At the optB88-vdW//rev-vdW-DF2 level, the reaction MoCl5* → MoCl4* + Cl* on Si-terminated tetragonal MoSi2(112) precovered with 6.5 Cl per nm² (1.24 nm² cell) (remark: the same calculation in rev-vdW-DF2 missed its lab check on clean surfaces' barriers; the barrier may be far too high, as the path may not begin at the reactant's lowest pose; the saddle has no imaginary mode on a rigid slab; the surface itself rearranges; the layer rearranges into a higher form than its reference, and a lower one may exist; may include a further rebuilding of the surface; the saddle is mainly another motion than the bond's breaking; it binds differently on the clean surface; further bonds break past the saddle) shows an ETS(covered) − ETS(clean), both relative to the gas phase of 3.91 eV.
According to r2SCAN+rVV10, 4H-SiC(000-1), with one H on each top C atom, after adsorbing 3.1 HCl per nm² (0.98 nm² cell) (remark: a rebuilt layer, which a real surface needn't reach; from a provisional projection; on the hexagonally stacked one of this polytype's two terraces) has an average H–C ICOHP of added H bonded to 1 C of -9.25 eV and an average H–C ICOBI of added H atoms coordinated to 1 C of 0.91.
According to HSE, V(O)–Ge(Y) in cubic Y2O3 (space group No. 206) (net charge -2, electron spin 1/2, host Y site with 6 bonds to O averaging 2.28 Å, symmetry close to C1) has a net spin magnetization summed over all Ge sites of 0.62 electrons, a net spin magnetization summed over all O sites of 0.23 electrons and a net spin magnetization summed over all Y sites of 0.14 electrons.
At the rev-vdW-DF2 level, the band of the rock of CH2 bonded to C and Ir (mixed with the rock of CH3 bonded to C; one mode per cell) at the reacting site after the step ZnEt2 → ZnEt* + Et* on pristine Ir(111) (in-plane cell area of 1.0 nm²) (remark: not checked against measurements; the product may have lower forms) shows an IIR per cell (E ⊥ surface) of 0.0 km/mol.